Computed values

Ti5Ge (Cmmm)
functional: r2SCAN
maximum magnetic moment on an individual atom: 0.55 μB
magnetisation μ0M: 0.00 T
unsigned degree of spin polarisation at EF: 0.00 %
magnetic energy difference ΔE = E_other − EFM (lowest-energy other order): -6 meV per magnetic atom

Cd4ZnO5 (Cmc21)
functional: the study of doping limits (r2SCAN, against HSE06's band edges)
p-type Fermi-level pinning energy above the valence-band maximum: 0.43 eV